Simulation summary

ordered MgS0.2Se0.8 (Immm); HSE06; formation energy: -1.43 eV per atom